DFT results

Within DD-PBE0 on HSE06 geometries, vanadium at an interstitial site in silicon-I (charge +1, spin 2, about D2d symmetry, nucleus: Si with 4 Si at 2.35 to 2.36 Å, 4.52 Å from the atom with the most spin, mean of 8 alike) (remark: the ground state is unsure; the isotropic part lacks core polarization) is found to have a ²⁹Si a$_{iso}$ of -4.18 MHz and a b(²⁹Si) (A∥ = a + 2b) of -0.11 MHz.